Simulation summary

La8GeP3Te4 (R-3m) was studied in r²SCAN+rVV10 (remark: metallic, and in good metals electrons carry most of the heat), where its bulk over shear modulus equals 1.77, its longitudinal sound speed equals 4.41 km/s, its transverse sound speed equals 2.50 km/s, its mean sound speed equals 2.78 km/s, its Debye temperature equals 264 K and its minimum lattice thermal conductivity equals 0.53 W/(m K).